First-principles data

MnZnSb2O7 in C2 (-0.8% uniaxial strain along [010]) was studied in PBE, where its average volume per atom equals 14.9 Å^3/atom.

hexagonal boron nitride ((0001) in-plane biaxial strain of +1%) was studied in GLLB-SC (remark: doubtful), where its directionally averaged hole effective mass (harmonic mean) equals 1.245 m0.

cubic AlO₄Ru₂ in Fd3̄m, #227 was studied in AM05, where its magnetic moment equals 0.15 μB/atom.

tetragonal C₂CaHfNi₂ in P4̄m2, #115 ((001) in-plane biaxial strain of -2%) was studied in AM05, where its average DOS within approximately ±0.2 eV of the Fermi level equals 0.422 states/eV per atom and its ⟨σ∥⟩ (tension positive) equals -8.589 GPa.

Within r2SCAN, orthorhombic manganese orthovanadate in Cmce, #64 is found to have a magnetic moment of 0.38 μB/atom.

SnZn2O3 in P63mc was studied in HSE06@PBE, where its theoretical band-gap energy equals 0.98 eV.

Within SevenNet-0 (machine-learned potential), monoclinic Ir₂NiPtSi₄ in Pm, #6 (under uniaxial strain of +1.5% in the [001] direction) is found to have an average volume per atom of 14.3 Å^3/atom.

Within HSE06@PBE, α-quartz beryllium fluoride in P3₁21, #152 ((0001) plane strained biaxially by +1.5%, remaining dimensions unchanged) is found to have a theoretical band-gap energy of 10.58 eV.

Within PBE, monoclinic Cd₅HgS₃Se₃ in Cm, #8 is found to have an electron effective mass of 0.05 m0.

A freestanding sheet of cadmium iodide (biaxially strained in plane by +2.25%) was studied in PBE, where its lowest zone-center optical phonon frequency (negative if imaginary) equals 44.44 cm-1.

Cs2ZrF4Br2 in P4/mmm was studied in PET-MAD-S 1.6 (machine-learned potential), where its average volume per atom equals 25.2 Å^3/atom.

Within PBE, tetragonal ordered Hf₀.₅Zr₀.₅C in P4/mmm, #123 is found to have a ρ0λ within the basal plane of 31.89 10⁻¹⁶ Ω m², a bulk resistivity × MFP, c direction of 28.74 10⁻¹⁶ Ω m², a polycrystalline Poisson's ratio ν (Hill average) of 0.202, a polycrystalline longitudinal sound velocity of 6.953 km/s, an isotropic aggregate VS of 4.248 km/s and a Debye temperature (elastic) of 597.0 K.

Within PBE, cubic CoTi in Pm3̄m, #221 (remark: not the ground state; doubtful) is found to have a magnetic moment of 0.39 μB/atom.

Within PBEsol, In2PSb in R3m is found to have an average DOS within approximately ±0.2 eV of the Fermi level of 0.052 states/eV per atom.

Within PET-OMat-S+D3(BJ) (machine-learned potential), InGa5Al2As8 in Cm is found to have a lowest zone-center optical phonon frequency (negative if imaginary) of 35.78 cm-1.

Within PET-OMat-S (machine-learned potential), Nb4AsP3 in C2 (+1.6% biaxial strain in the (001) plane) is found to have an average volume per atom of 17.0 Å^3/atom.

Within PBEsol, 4H-silicon carbide (P63mc symmetry prior to optimization) is found to have a total-energy difference E − E_C2 of -666.2 meV per atom.

monoclinic GeNi₂Pd₂Si₃ in Pm, #6 was studied in PBE, where its enthalpy of formation equals -0.43 eV per atom.

orthorhombic ordered Si₀.₅Ge₀.₅ in Pmma, #51 ((100) in-plane biaxial strain of -2.4%) was studied in PBE, where its distance from Ge to its farthest first-shell neighbor equals 2.452 Å and its (100) out-of-plane strain equals 1.221 %.

Within SevenNet-l3i5 (machine-learned potential), orthorhombic BiKO₆Sn₂ in Amm2, #38 is found to have an average volume per atom of 14.1 Å^3/atom.

LiAgTaNbO6 in C2 was studied in optB88-vdW, where its electron effective mass equals 1.11 m0.

trigonal platinum dibismuthide in P3̄m1, #164 (P3̄m1 symmetry prior to optimization) was studied in rSCAN, where its average DOS within approximately ±0.2 eV of the Fermi level equals 0.605 states/eV per atom.

Within r2SCAN, Ag3In3Bi2 in Pm (at 1.5 GPa) is found to have an average DOS within approximately ±0.2 eV of the Fermi level of 0.377 states/eV per atom.

When CuGaS0.5Se1.5 (alloy, I-42d) is measured, the optical gap is 1.67 eV (absorption). monoclinic Cu₂Ga₂SSe₃ in C2, #5 was studied in HSE06, where its theoretical band-gap energy equals 1.30 eV.